{"compound": "Al7BN8", "space_group": "Cm", "system": "Fe on Al's site, an ordered alloy, on the 4b site with 4 N neighbours at a mean 1.90 Å", "method": "DD-RSH-CAM", "distance from the Fe atom to its nearest neighbour, N (charge -1) [Å]": 2.01, "displacement of the Fe atom from the lattice site (charge -1) [Å]": 0.05, "distance from the Fe atom to its nearest neighbour, N (charge -2) [Å]": 2.03, "displacement of the Fe atom from the lattice site (charge -2) [Å]": 0.30}